Calculated properties

r2SCAN gives the (101) surface of Mn4Co5Ga (space group P4/mmm) a surface energy of 2.17 J m-2. r2SCAN predicts that Sc3InO6 (space group Cmc21) has a cell volume per atom of 11.6 Å3/atom. r2SCAN gives the (112) surface of NiPdSn4 (space group P4/mmm) (no spin) a surface energy of 0.66 J m-2. r²SCAN, from the optical spectrum predicts that NbVW2 (space group Immm) has a Drude plasma frequency of 7.14 eV. r²SCAN, from the optical spectrum predicts that LaMg2Ni9 (space group R-3m) has a Drude plasma frequency of 3.10 eV. r2SCAN predicts that SrAl9ZrO15(BO3) (space group P63/m) has a bulk modulus B of 216 GPa. anisotropic Eliashberg theory in r²SCAN predicts that Ti8CN3 (space group Cmmm) (spin-orbit: if heavy) has a T_c (anisotropic Eliashberg, r2SCAN, any SOC correction included) of 0.0 K. r²SCAN+rVV10 gives LuAlO3 (space group Pnma) a bulk modulus B of 226 GPa. r2SCAN predicts that ErInO3 (space group P63cm) has a lattice contribution to the thermal conductivity at 300 K, maximized over direction (Boltzmann equation, r2SCAN functional) of 12.62 W/(m K). r2SCAN predicts that the (015) surface plane of TaMn2B4 (space group Immm) has a surface energy of 2.70 J m-2. strained cells' levels (r²SCAN, without spin-orbit coupling) predicts that ordered CuIn0.5Al0.5SeS (space group P1) has a conduction-band deformation potential of 5.3 eV. r²SCAN+rVV10 gives the (101) surface plane of SbTe3 (space group P4/mmm) a vacuum work function of 4.65 eV.